* Si3Ge (P-4m2) with P on 0.521% of the Si sites (1.9×10²⁰ cm⁻³), ordered alloy, periodic array of neutral dopants, site beside 4 Si, at the undoped r2SCAN lattice, site symmetry -42m, no spin-orbit coupling: TASK on r2SCAN geometries (remark: the same calculation in HSE06 missed its lab check; another form is close in energy, and other methods may prefer it) calculated ΔE_g on doping (host-like band edges) -0.013 eV